Simulation summary

lutetium tantalate (P-4m2, No. 115) | rSCAN (remark: doubtful) | conduction-band effective mass: 0.73 m0
Zr2BiAs3S12 (Pm, No. 6) | GGA-PBE (remark: doubtful) | conduction-band effective mass: 1.19 m0
cubic potassium fluorosilicate (Fm-3m, No. 225), -0.8% uniaxial strain along [001] | GGA-PBE | conduction-band effective mass: 0.58 m0
3R-molybdenum diselenide | GLLB-SC | conduction-band effective mass: 0.61 m0 [measured: MoSe2 (P63/mmc): electron mass 0.8 m_e (monolayer)]
low quartz (silica), +0.5% biaxial strain in the (0001) plane | PBE+D4 (remark: doubtful: the differences between the cells may be largely numerical noise or rounding) | conduction-band effective mass: 0.50 m0 [measured: SiO2 (amorphous): electron mass 0.5 m_e (film, tunnelling effective mass, thermally grown thin oxide, Fowler-Nordheim tunnelling)]
HfSi5C6 (P3m1, No. 156) | GGA-PBEsol | conduction-band effective mass: 0.45 m0
ordered GeSe0.4Te0.6 (R-3m, No. 166) | WC (remark: doubtful: the gap is so narrow that the bands may be inverted) | conduction-band effective mass: 0.09 m0
Sr2TiSnO6 (strontium titanium tin oxide) (Fm-3m, No. 225) | mBJ | conduction-band effective mass: 0.49 m0
ScInO3 (scandium indium oxide) (R3c, No. 161) | LDA (remark: doubtful) | conduction-band effective mass: 0.40 m0
Ga2AlP2As (Imm2, No. 44) | PBE+D3(BJ) (remark: doubtful) | conduction-band effective mass: 0.35 m0
YInTe2Cl2, isolated sheet | GGA-PBEsol | conduction-band effective mass: 0.73 m0
ordered Si0.5Ge0.5ZrO4 (Pmm2, No. 25), at 2 GPa | PBE+D3(BJ) | conduction-band effective mass: 0.35 m0
MgCd2ZnO4 (Pm), +1% uniaxial strain along [001] | GGA-PBEsol | conduction-band effective mass: 0.14 m0
Ge5HfN8 (Pm) | rev-vdW-DF2 | conduction-band effective mass: 0.26 m0
ordered Hf1.5Zr1.5N2O3 (Cm, No. 8), +2.25% shear strain between [001] and [100] | GGA-PBEsol | conduction-band effective mass: 1.01 m0
SrHfTa2O8 (strontium hafnium tantalum oxide) (Cm, No. 8), -1.5% biaxial strain in the (001) plane | GGA-PBE | conduction-band effective mass: 0.91 m0
Ge5Si9 (R3m, No. 160), -0.75% uniaxial strain along [0001] | GFN1-xTB (tight binding) | conduction-band effective mass: 0.33 m0
ordered W0.5Mo0.5S1.5Se0.5, isolated sheet, +0.8% uniaxial strain in its plane, at right angles to a shortest lattice vector | GLLB-SC | conduction-band effective mass: 0.37 m0
Ga5AlP6 (gallium aluminum phosphide) (P3m1, No. 156) | GGA-PBE | conduction-band effective mass: 0.17 m0
Mg2ZnO3 (magnesium zinc oxide) (P-3m1, No. 164) | r²SCAN | conduction-band effective mass: 0.38 m0
aluminum niobate (P-4m2, No. 115), at 6 GPa | GGA-PBE (remark: doubtful) | conduction-band effective mass: 0.73 m0
LiCO2 (P21/c, No. 14) | GLLB-SC (remark: doubtful) | conduction-band effective mass: 3.45 m0
manganese phosphorus triselenide (C2/m, No. 12) | LDA+U | conduction-band effective mass: 0.48 m0
YTaO4 (P-4m2) | GGA-PBEsol (remark: doubtful) | conduction-band effective mass: 0.66 m0
InB2P3 (R3, No. 146) | GGA-PBEsol | conduction-band effective mass: 0.37 m0
cubic barium zirconate | vdW-DF-cx | conduction-band effective mass: 0.48 m0
titanium orthosilicate (F-43m, No. 216) | r²SCAN | conduction-band effective mass: 4.03 m0
BaSrTi2O6 (Amm2), +1% biaxial strain in the (010) plane, other dimensions held | GGA-PBEsol | conduction-band effective mass: 0.68 m0
Cu3In2AlO6 (P-3m1) | GGA-PBE | conduction-band effective mass: 0.57 m0
HfSi3O8 (P3, No. 143), on the lattice of GeSi3O8 | GGA-PBEsol | conduction-band effective mass: 0.58 m0
Si2CN4 (Aea2), +2% biaxial strain in the (001) plane, other dimensions held | GGA-PBE (remark: doubtful) | conduction-band effective mass: 1.17 m0
ordered Sr0.5Ca0.5HfO3 (Fm-3m, No. 225) | GGA-PBE | conduction-band effective mass: 0.51 m0